First-principles data

According to G0W0@PBEsol, Fe3Ni (#194) has a G0W0/PBEsol hot-electron lifetime at 2 eV of 2.1 fs, an electron λ_inel (2 eV, G₀W₀ on PBEsol) of 0.6 nm, an electron λ_inel (5 eV, G₀W₀ on PBEsol) of 0.9 nm, a quasihole lifetime at 2 eV from one-shot GW on top of PBEsol of 2.4 fs, a PBEsol+G₀W₀ inelastic mean free path (IMFP) of 2 eV holes of 0.4 nm and a majority-to-minority electron IMFP ratio λ↑/λ↓ at 2 eV from G₀W₀ with a PBEsol starting point of 33.0.
According to HSE06, with r²SCAN's spin-orbit correction, GaO6Y3 (#36) has a computed absorber energy bandgap (Eg) in the photodiode of 5.45 eV.
According to r2SCAN, B4La2Ni5 (#12) has a r2SCAN London penetration depth λL in the clean limit, including any SOC correction of 83 nm, a ξ0 (clean limit, r2SCAN + any SOC correction) of 1251 nm, an electron–phonon coupling constant times mean square phonon energy (r2SCAN, including any spin–orbit correction) of 486 meV² and a logarithmic moment ω_log of the Eliashberg spectral function at the r2SCAN level, after any spin-orbit correction of 21.3 meV.
At the AMSET without the carriers' screening of phonons (r²SCAN's bands fitted to HSE06's, with spin-orbit coupling) level, LiZn2InTe4 (I-42m) shows an AMSET hole drift mobility at T = 600 K of 29 cm²/(V s), a peak thermoelectric power factor (PF) for holes calculated with AMSET at 600 K of 12.4 μW/(cm K²), a Seebeck coefficient calculated with AMSET at 600 K and a hole concentration of 10¹⁹ cm⁻³ of 371 μV/K, a maximum p-type thermoelectric figure of merit at 600 K (assumed κL) of 0.52, an AMSET-calculated p-type mobility at 600 K along the axis with the second-highest mobility of 28 cm²/(V s) and a Fröhlich scattering rate for holes in the pristine material at 600 K of 106.1 per ps.
At the r2SCAN level, N4SnSr4 (#14) shows a shear elastic modulus of 40 GPa and an elastic modulus of 101 GPa.
At the r2SCAN level, the (10-11) surface of Zr3TaFe8 (R3m) shows an E_surf of 2.44 J/m2.
According to r2SCAN, the (01-1) surface of MgNi3O6 (#2) has an E_surf of 0.89 J/m2.
At the HSE06 level, CaThV2O8 (I-4m2) shows a formation energy from the elements of -3.10 eV/atom.
According to r2SCAN, the (0001) surface of Zr4SiC2 (P63/mmc) has an E_surf of 1.64 J/m2.
At the phonons at Γ and the response to a field (r²SCAN+rVV10) level, CdAlSbTe (R3m) (temperature: 900, carriers: electrons, doping: 19) shows a static relative permittivity supplied to AMSET of 11.2 and an effective polar optical phonon energy of 23 meV.
According to r2SCAN, Cr2O5Si (#141) has a K0 of 211 GPa.
At the r2SCAN level, VFeP (Pnma) shows a highest magnetic moment on any atom of 0.66 μB, a μ0M of 0.00 T, a Fermi-level spin polarization magnitude of 0.00 % and an energy advantage of parallel spin alignment over the best alternative arrangement of -7 meV per magnetic atom.
According to r²SCAN+U, CaMnSiO4 (Pnma) has a formation energy from the elements of -2.99 eV/atom.
According to r²SCAN+rVV10, BiCaLaO6Sr (#7) has a lattice thermal conductivity κa at 300 K from r2SCAN BTE calculations of 2.74 W/(m K), a κL along b at 300 K (r2SCAN, phonon BTE) of 2.59 W/(m K), a lattice thermal conductivity along the c axis at 300 K (BTE, r2SCAN) of 2.82 W/(m K), a phonon mean free path at which the normalized cumulative κL reaches 0.5 (BTE with r2SCAN, T = 300 K) of 45.5 nm, a mean κ_lat at 300 K with no phonon–isotope scattering (r2SCAN phonon BTE) of 2.70 W/(m K) and a four-phonon (4ph) share of scattering among the phonons responsible for heat transport at 300 K from the Peierls–Boltzmann equation in r2SCAN of 12.0 %.
According to r2SCAN, GeO2 (#43) has a density ρ of 3.79 g/cm^3, a formation energy ΔEcp relative to the most competing phases of 128 meV per atom and a cohesive energy (E_coh) of 4.88 eV/atom. When GeO2 (phase not stated) is measured, the density is 4.228 g/cm³ (given as specific gravity). When GeO2 (rutile, P42/mnm) is measured, the cohesive energy is 340.9 kcal/mol.
According to r²SCAN+rVV10, RbSc3Te4 (P63/mmc) has an average volume per atom of 29.2 Å³ per atom.
At the r2SCAN level, AlFe6Ge (#123) shows a highest magnetic moment on any atom of 2.65 μB, a μ0M of 1.77 T, a Fermi-level spin polarization magnitude of 26 % and an energy advantage of parallel spin alignment over the best alternative arrangement of 114 meV per magnetic atom.
At the HSE06 level, CaVSi2O6 (C2/c) (remark: without scattering by spins) shows a 300 K lattice thermal conductivity (LTC) along a from the Peierls–Boltzmann equation using HSE06 of 5.61 W/(m K), a phononic thermal conductivity κph parallel to the crystallographic b axis at 300 K from the BTE at the HSE06 level of 5.63 W/(m K), a c-axis κl at T = 300 K obtained by solving the BTE at the HSE06 level of 9.93 W/(m K), a HSE06-BTE average κ_lat at 300 K with no isotope scattering of 7.11 W/(m K) and a lattice contribution to the thermal conductivity at 300 K, maximum over all directions (Boltzmann transport, HSE06) of 10.05 W/(m K).
At the HSE06 level, In5As3S3 (Cm) shows a computed E_gap of 1.44 eV.
According to r²SCAN+rVV10 with independent particles and HSE06's gap, ε-In2S3 has a polarization-dependent absorption edge shift of 0.23 eV, an ion-clamped dielectric constant within the independent-particle approximation (IPA) of 7.49, a photovoltaic efficiency limit for an absorber thickness of 500 nm of 18.9 % and an absorption coefficient at 589 nm of 1.92 per μm. Measurements on In2S3 (β, I41/amd) find an electronic permittivity of 6.5 (300 K, n-type).
According to HSE06, Cu2BeSnSe4 (I-4) has a computed smallest direct gap of 1.20 eV.
At the r2SCAN level, the (11-1) surface of BaO2Rb2 (#14) shows an E_surf of 0.29 J/m2.
At the AMSET without the carriers' screening of phonons (r²SCAN's bands fitted to HSE06's, with spin-orbit coupling) level, La3GaTe6 (Cmc21) shows a μn at 900 K from AMSET of 6 cm²/(V s), an AMSET-calculated power factor (PF) at 900 K, maximised over electron concentration of 6.7 μW/(cm K²), an n-type Seebeck coefficient S (10¹⁹ cm⁻³, 900 K, AMSET) of -461 μV/K, a ZT at optimal n-type doping (T = 900 K, assumed κL) of 0.52, an electron drift mobility along the second-best axis at T = 900 K from AMSET of 7 cm²/(V s) and an intrinsic electron–polar-phonon scattering rate at 900 K of 305.4 per ps.
According to r²SCAN with independent particles and r²SCANh's gap, B3Bi2Na3O9 (#14) (gap: own, wavelength: 589, thickness: 500) has a polarization-dependent absorption edge shift of 0.17 eV, an absorption coefficient at 589 nm of 0.00 per μm, a photovoltaic efficiency limit for an absorber thickness of 500 nm of 0.0 %, an ion-clamped dielectric constant within the independent-particle approximation (IPA) of 3.42 and an Abbe value of 28.4.
At the r2SCAN level, Th2Tl3 (#83) shows a formation energy from the elements of -0.22 eV/atom.
According to r²SCAN+rVV10, the (013) surface of Cs2ZnZrSe4 (Fddd) has an E_surf of 0.25 J/m2.
At the r2SCAN level, RhSSn (#14) shows a highest principal lattice thermal conductivity (LTC) at 300 K from an r2SCAN phonon BTE calculation of 14.90 W/(m K) and an increase in κL from natural abundance to isotopically pure at 300 K in r2SCAN of 2.84 %.
At the r²SCAN+rVV10 level, Ir5Y6 (#12) shows an average volume per atom of 22.4 Å³ per atom.
At the a fit to the RPA's screening (on r²SCAN's bands) level, S3SeZn4 (#215) shows a range-separation parameter of 1.27 Å⁻¹.
According to Boltzmann equation in r²SCAN, Cd5OS4 (#119) has a fraction of the phonon thermal conductivity carried by interband tunneling at 300 K (r2SCAN BTE) of 2.04 %, a ratio of largest to smallest principal lattice thermal conductivity at 300 K from the phonon Boltzmann equation at the r²SCAN level of 1.54, a lowest directional κL at 300 K (r2SCAN, phonon BTE) of 4.33 W/(m K), an average relative linewidth ⟨Γ/ω⟩ at 300 K from the r2SCAN phonon Boltzmann equation of 1.27 % and an average lattice thermal conductivity at 300 K (r2SCAN) of 5.89 W/(m K).
At the r2SCAN level, Ba2NiO6Os (#164) shows a density ρ of 7.72 g/cm^3, a formation energy ΔEcp relative to the most competing phases of -20 meV per atom, a cohesive energy (E_coh) of 5.46 eV/atom and a DOS at EF of 0.55 per eV per atom.
According to r2SCAN, Cs2F5Mn (#123) has a density ρ of 3.94 g/cm^3 and a formation energy ΔEcp relative to the most competing phases of -33 meV per atom.